Q: What does r²SCAN give for Tc on Hf's site in monoclinic HfO2 (space group P21/c) (net spin 0 μB at charge -3 and 1 μB at charge -4, in a metastable form at charge -3) (remark: one charge is never the lowest (negative U); a lower electronic state was found; the host also self-traps holes; such barriers missed their lab check, and real ones can be far lower)?
A: The activation barrier for capture of a hole at charge -4, Marcus model is 1.18 eV.